- HfSnO$_{4}$ (space group P2$_{1}$/m), ordered, space group P21/m, 40% unlike pairs: LAK (remark: doubtful: it includes the strain energy of another functional's geometry) energy of formation -2.87 eV/atom